First-principles data

DFT-HSE06 gives the Sc_Hf–H_i center in m-hafnia (charge +1, spin 1/2, about C1 symmetry, nucleus: Sc with 7 O at 2.10 to 2.27 Å and 1 H at 2.27 Å, part of the defect, 2.27 Å from the atom with the most spin) (remark: transition-metal guests' couplings missed their lab check) an isotropic ⁴⁵Sc hyperfine coupling constant A_iso of -10.1 MHz and an axial ⁴⁵Sc HFC parameter b (A_∥ = A_iso + 2b) of -0.31 MHz.

DFT-HSE06 gives a Sc_Si center in sinoite (disilicon dinitride oxide) (charge 0, spin 1/2, about C1 symmetry, nucleus: Sc with 1 O at 1.87 Å and 4 N at 1.98 to 2.86 Å, part of the defect, 2.19 Å from the atom with the most spin) (remark: transition-metal guests' couplings missed their lab check) an isotropic ⁴⁵Sc hyperfine coupling constant A_iso of -22.2 MHz and an axial ⁴⁵Sc HFC parameter b (A_∥ = A_iso + 2b) of -0.66 MHz.

DD-PBE0 on HSE06 geometries predicts that Be on Si's site next to Sc on Si's site in 4H-SiC (space group P63mc) (4H polytype, charge 0, spin 1/2, on the quasi-cubic site of Si and the quasi-cubic site of Si, about C1 symmetry, nucleus: Sc with 5 C at 2.12 to 2.91 Å, part of the defect, 3.79 Å from the atom with the most spin) (remark: transition-metal guests' couplings missed their lab check) has an isotropic ⁴⁵Sc hyperfine coupling constant A_iso of 15.6 MHz and an axial ⁴⁵Sc HFC parameter b (A_∥ = A_iso + 2b) of 10.9 MHz.

DD-PBE0 on HSE06 geometries predicts that the Li_Ga–Sc_Ga center in gallium(III) nitride (charge -1, spin 1/2, about C1 symmetry, nucleus: Sc with 4 N at 1.99 to 2.11 Å, part of the defect, 4.65 Å from the atom with the most spin) (remark: transition-metal guests' couplings missed their lab check) has an isotropic ⁴⁵Sc hyperfine coupling constant A_iso of 0.92 MHz and an axial ⁴⁵Sc HFC parameter b (A_∥ = A_iso + 2b) of 0.83 MHz.